Na2HPO4 in #14, conduction electrons by HSE06+SOC => S (300 K, doping 1e+18 cm⁻³) -404 μV/K, S (300 K, doping 1e+19 cm⁻³) -214 μV/K, S (300 K, doping 1e+20 cm⁻³) -69 μV/K